First-principles data

formula & space group & case & method & D(E) averaged from about 0.4 eV below to about 0.4 eV above E$_F$ [states/eV per atom] & DOS spin polarization near E$_F$ [%] & maximum atom-resolved spin moment [Bohr magnetons] \\
\hline
FePt$_2$Zn & #47 & parallel spin configuration & r²SCAN & 0.432 & -49.62 & 3.372 \\